## MoP4ReTa2 in P3m1
PET-OMat-S (machine-learned potential) results
elastic constant C44: 169.8 GPa
Poisson's ratio (Hill): 0.261
polycrystalline longitudinal sound velocity: 5.923 km s⁻¹
transverse sound velocity vt of the polycrystalline aggregate: 3.370 km s⁻¹
θD from the mean sound velocity: 451.2 K

## AuPb2Zr in P4/nmm
EAM (force field) results
remark: doubtful: it relaxed to a cell whose proportions differ from the given one's by over 8%
elastic constant C44: 15.02 GPa

## Ga3O6Sc in R3
MACE-MPA-0+D3(BJ) (machine-learned potential) results
elastic constant C44: 71.44 GPa

## AlGaN2 in P3m1, using the InAlN2 cell parameters
SevenNet-0 (machine-learned potential) results
elastic constant C44: 78.09 GPa
Poisson's ratio (Hill): 0.138
polycrystalline longitudinal sound velocity: 7.189 km s⁻¹
transverse sound velocity vt of the polycrystalline aggregate: 4.658 km s⁻¹
θD from the mean sound velocity: 642.1 K